Computed values

[OFR2] monoclinic V2CaO5 (P21/m, #11), Ir_Ca center, 1 out of 4 (remark: doubtful: it includes the strain energy of another functional's geometry): substitutional energy = 7.99 eV
[HSE06 hybrid DFT] tetragonal Zn3Ni2Nb (P4/mmm, #123), Al_Ni center, 1 out of 8: substitutional energy = 0.25 eV